Computed values

[r2SCAN meta-GGA] hexagonal LuAuSb (space group P6₃/mmc): formation energy per atom = -0.84 eV per atom
[r2SCANh] orthorhombic ZnSnAsP (space group I2₁2₁2₁): formation energy per atom = -0.28 eV per atom
[r2SCAN meta-GGA] monoclinic Cs₃SbS₂F₄ (space group C2): formation energy per atom = -2.17 eV per atom
[r2SCAN+U] rhombohedral MgNiO₃ (space group R3̄): formation energy per atom = -1.66 eV per atom
[r2SCAN+U] monoclinic KFeBO₄ (space group P2₁/c): formation energy per atom = -1.95 eV per atom
[r2SCAN+D4] triclinic (S₄)(AsF₆)₂ (space group P1̄): formation energy per atom = -1.79 eV per atom
[r2SCAN meta-GGA] tetragonal Ta₅Re₃Ni₄ (space group P4/mmm): formation energy per atom = -0.41 eV per atom
[r2SCAN+rVV10] monoclinic NaCo₃O₆ (space group Cm): formation energy per atom = -1.37 eV per atom
[r2SCAN meta-GGA] monoclinic K₅Ni₂O₆ (space group C2/m): formation energy per atom = -1.30 eV per atom
[DFT (PBE)] CuTaW2S6 (space group P63/mcm): formation energy per atom = -0.77 eV per atom
[r2SCAN+rVV10] orthorhombic Ti₃O₄F₃ (space group Pmmm): formation energy per atom = -3.46 eV per atom
[r2SCAN meta-GGA] orthorhombic Rb₂TiO₃ (space group Cmce): formation energy per atom = -2.62 eV per atom
[r2SCAN meta-GGA] cubic Ni₈Zn₃Ga₃Sn₂ (space group Pm3̄m), spin polarisation off: formation energy per atom = -0.22 eV per atom
[r2SCANh] tetragonal Cs₂MgH₄ (space group I4/mmm): formation energy per atom = -0.33 eV per atom
[r2SCAN+rVV10] hexagonal TlCl₃ (space group P6₃/m): formation energy per atom = -0.84 eV per atom; vs experimental value: TlCl3 (monoclinic, C2/m): formation enthalpy = -315 kJ/mol (298 K)
[r2SCAN+rVV10] Sr2Cu(OH)6 (space group P21/c): formation energy per atom = -1.65 eV per atom